* La-doped wurtzite Al0.75Sc0.25N with La on 16.7% of cation sites, (0001) thin film, +1% epitaxial strain, one Al28Sc12La8N48 SQS supercell, lowest unconstrained path found for ferroelectric switching of 48 f.u.: DFT (PBEsol) (remark: not checked against measurements) switching barrier 29.6 meV per formula unit
* amorphous Ga-Zn oxide (Ga:Zn = 1:2), O atom (bonded to 3 Ga at 1.87 to 1.94 Å), defect-free, quenched sample 1: r²SCAN with semicore states (remark: such values missed their lab check; a learned potential made the glass) quadrupole coupling C_Q of ¹⁷O 4.33 MHz